{"formula": "α-Al2O3", "sg": "R-3c", "case": "C on O's site, charge +3, C1 symmetry, local vibrational mode: the highest of 2", "xc": "r²SCAN", "fractional contribution of the defect's carbon atom to the kinetic energy of the mode": 0.64, "mode kinetic energy fraction on O at 1.42 Å from the defect's C": 0.24, "mode kinetic energy fraction on O at 1.45 Å from the defect's C": 0.07, "angle between the c axis and the displacement of the defect C atom [degrees]": 23}